Simulation summary

Calculations on Mg at the bcc W Σ5 (210)[001] symmetric tilt GB (replacing the most tightly squeezed tungsten atom, one solute atom for every 0.90 nm²) with r²SCAN (remark: this method missed its lab check) yield a segregation energy from a substitutional site in bulk W (negative if bound) of -0.22 eV.